First-principles data

formula & system & theory & remark & result \\
\hline
In-Zn-O in the amorphous phase (In:Zn at. ratio 1:5) & O atom (bonded to 1 In and 3 Zn; 3.56 Å from the defect) at an O vacancy holding one H (charge +1; as H on metal; the missing O was bonded to 4 Zn; nearest metals Zn at 1.9 Å, Zn at 2.0 Å, Zn at 2.0 Å, Zn at 2.8 Å and Zn at 3.1 Å) & DFT (r2SCAN) & such values missed their lab check; a learned potential made the glass; the sign means little, as η is near 1 & ¹⁷O NMR quadrupolar coupling parameter C_Q -2.28 MHz; asymmetry parameter of the nuclear quadrupole interaction 0.99 \\
Cl atom elimination from ZrClBr$_3$ upon gas-phase electron capture to leave the ZrBr$_3$⁻ anion & - & B2GP-PLYP-D3(BJ)//ωB97X-D3(BJ) & not checked against measurements; a ground state's spin is unsure & thermochemical threshold at 0 K 3.53 eV \\